* HfZrSe2Te2 (space group No. 164), Hf-site In (InHf), 1/4 substitution: PET-OMat-S (machine-learned potential) (remark: doubtful: it includes the strain energy of another functional's geometry) substitution energy 2.59 eV